Computed values

Crystal; Space group; Theory; Result
Li3AuZnAlAs3; C222_1, orthorhombic; r2SCAN; "crystallographic density Dx 5.59 g/cc; energy above the lowest-energy combination of other phases 39 meV atom⁻¹; cohesive energy per atom 3.02 eV atom⁻¹"
CeSn7O16; P2_1/c, monoclinic; HSE06; "crystallographic density Dx 6.85 g/cc; energy above the lowest-energy combination of other phases 39 meV atom⁻¹"